Simulation summary

C1 Hf6 Zr2 [C2/m], NM calculation | r2SCAN | volume 21 Å³ per atom
PtGa2SiS6 [P-1] | r²SCAN+rVV10 | formation energy -0.7 eV per atom